When rhombohedral La-Y-Co compound La₂YCo₉ [R-3m, rhombohedral] is calculated with HSE, the calculated VBM–CBM gap is 0.0 eV.
We ran r²SCAN on tetragonal nickel palladium phosphide NiPd₅P [P4/mmm, tetragonal] and found that its E_f is -0.3 eV/atom.
When TlIn2F7 [Cmmm] is calculated with r²SCAN, the distance to the convex hull is 0.0 meV per atom, the cohesive energy is 3.97 eV/atom, the density is 6.16 g/cc and the heat of formation with spin-orbit effects included is -2.644 eV/atom.
We ran r²SCAN on orthorhombic magnesium zirconium germanide MgZrGe [Pnma, orthorhombic] and found that its shortest Mg–Ge distance is 2.64 angstrom and its shortest Zr–Ge distance is 2.82 angstrom.
When monoclinic cesium lead niobium sulfide CsPbNbS₄ [P2₁/m, monoclinic] is calculated with HSE, the calculated smallest direct band-gap energy Eg,dir is 3.17 eV, the calculated Eg (with SOC) is 2.80 eV and the calculated Eg^dir (with SOC) is 2.96 eV.
We ran r²SCAN on WRh4Ir2 [C2/m] and found that its ρλ along the worst axis is 10.3 ×10⁻¹⁶ Ω m².
We ran r2SCAN+rVV10 on RbScAu2Sb2 [P-3m1] and found that its rubidium electric field gradient (Vzz) is -1.45 ×10²¹ V/m², its η of the EFG at Rb is 0.00, its unsigned quadrupole coupling constant (QCC) of Rb is 4.66 MHz, its position of the highest-frequency peak in the rubidium NQR spectrum is 2.33 MHz, its scandium electric field gradient (Vzz) is 1.34 ×10²¹ V/m² and its η of the EFG at Sc is 0.00.
We ran r²SCAN on CoNi8Rh4 [C2/m] and found that its shear modulus μ is 102 GPa, its modulus of elasticity is 265 GPa, its Poisson's ratio ν is 0.30, its density is 10.2 g/cc, its bulk modulus B is 223 GPa and its Ranganathan–Ostoja-Starzewski anisotropy index is 0.93.
When monoclinic C₆H₈O₃ [P2₁/c, monoclinic] is calculated with HSE, the calculated VBM–CBM gap is 5.3 eV.
When CaNi5Sn3 [Cmcm] is calculated with r²SCAN, the absorption cross section per particle volume (C_abs/V) for a small sphere immersed in water, 400 to 700 nm is 22 μm²/μm³ and the absorption cross section per particle volume (C_abs/V) for a small sphere immersed in water, 700 to 1350 nm is 6.3 μm²/μm³.
When orthorhombic cobalt silicide Co₅Si [Cmmm, orthorhombic] is calculated with r²SCAN, the shear modulus μ is 74.9 GPa, the modulus of elasticity is 198 GPa, the Poisson's ratio ν is 0.32, the density is 8.23 g/cc, the bulk modulus B is 182 GPa and the Ranganathan–Ostoja-Starzewski anisotropy index is 5.4.
We ran r2SCAN+rVV10 on orthorhombic barium copper tin selenide BaCuSn₂Se₄ [Cmcm, orthorhombic] and found that its real part of the dielectric function at 633 nm is 12 and its Im(ε) at 633 nm is 3.7.